H:Si(100)-2×1 with both atoms of every dimer singly terminated, reaction Si-H* + TaF5 → Si-TaF4* + HF (ligand exchange on a hydrogen-ended surface), 1.18 nm² supercell
functional: transition-state theory on r²SCAN+rVV10
remark: not checked against measurements; the products lie above the transition state
log10(k/s⁻¹) from the adsorbed state at 300 °C: -1.3
log10(k/s⁻¹) from the adsorbed state at 400 °C: 0.9